First-principles data

Q: What does HSE06 give for a configurationally random alloy of ZnGe(As$_{1-x}$P$_x$)$_2$ (x = 0.893) in #122?
A: The computed energy band gap is 1.84 eV.